{"formula": "ZnSnN2", "sg": "P-6m2", "xc": "PET-OMAD-S (machine-learned potential)", "average volume per atom [A^3/atom]": 12.8}
{"formula": "Sn3SSe5", "sg": "R3", "xc": "PBE+D3", "direction-averaged hole mass mh (harmonic mean) [m0]": 0.594}
{"formula": "GaPSe4", "sg": "I-4", "xc": "GW (G0W0 from PBE)", "calculated VBM–CBM gap [eV]": 2.57}
{"formula": "YTaO4", "sg": "P2_1", "xc": "LDA", "direction-averaged hole mass mh (harmonic mean) [m0]": 1.820}